Calculated properties

At the PBEsol level, Ru4NiSi5 (C2/m) shows a formation energy of -0.6 eV per atom. At the HSE06 level, a neutral indium-site vacancy (site 1 of 3) in ordered InP0.8As0.2 (C2/m) (relative to the pure elements, supercell of 30 atoms) (remark: doubtful: it includes the strain energy of another functional's geometry) shows a formation energy of 2.5 eV.